Na₃Rb₂Se₄Tl (P4₂/nnm, No. 134) (NSP calculation) was studied in r2SCAN+rVV10, where its computed minimum direct band gap equals 1.34 eV.
KMnF3 (I4/mcm) (element: K) was studied in r2SCAN+U, where its binding energy averaged over all K atoms in the crystal equals 4.09 eV/atom, its average voltage for full K extraction equals 4.09 V, its volume expansion on K insertion, relative to the empty host equals 44.7 %, its energy of the fully K-extracted structure relative to competing phases equals -113 meV/atom and its average voltage for complete potassium deintercalation equals 4.09 V.
BiCsHf₂O₆ (Pmc2₁, No. 26) (compare: mixture) was studied in GGA-PBE, where its volume per atom (PBE) equals 15.40 Å³/atom and its ΔEf (PBE) equals -2.567 eV/atom.
BaNiO3 (Pm-3m) was studied in r2SCAN+U, where its magnetic moment equals 0.00 μB per atom.
Within GGA-PBE, Ir₃ReRh₂Ru₂ (Cmmm, No. 65) is found to have a magnetic moment of 0.00 μB per atom.
Within r²SCAN, MnRhIr2Si2 (Pmn21) is found to have a computed band gap of 0.00 eV.
Ca₂O₇SrTi₂ (I4/mmm, No. 139) was studied in r2SCANh, where its volume equals 12.1 Å³/atom.
TiV (Fd-3m, No. 227) was studied in GGA-PBE, where its magnetic moment equals 0.00 μB per atom.
FeNa₂O₆Rh (R3, No. 146) was studied in GGA-PBEsol, where its heat of formation equals -1.20 eV/atom.
Mo₆S₃Te₃Tl₂ (P-62m, No. 189) (NSP calculation) was studied in r²SCAN, where its bulk modulus B equals 41 GPa.
Within r²SCAN, CaCdPbSr (F-43m, No. 216) is found to have a volume of 31.2 Å³/atom.
CCaO₆S (C2/c, No. 15) was studied in r²SCAN, where its heat of formation equals -1.99 eV/atom.
Within PBEsol+DMFT at 600 K with no U on the anions, CdI2-type iron(II) iodide (double counting: following, kelvin: 600) is found to have a magnetic-ion character at the poorer band edge in DMFT, set to 0 if gapless or if a wide band determines the gap of 70 %.
Within r²SCAN, RbTlTe2 (I-4) is found to have a crystallographic density Dx of 6.00 g cm⁻³, a formation energy ΔEcp relative to the most competing phases of 32 meV/atom and an E_coh per atom of 2.49 eV/atom.
InSBr (Pmmn) was studied in r2SCAN+rVV10, where its crystallographic density Dx equals 4.80 g cm⁻³, its formation energy ΔEcp relative to the most competing phases equals 2 meV/atom and its E_coh per atom equals 3.28 eV/atom.
Within r²SCAN, KO₇SbZn₄ (P6₃mc, No. 186) is found to have a heat of formation of -1.70 eV/atom.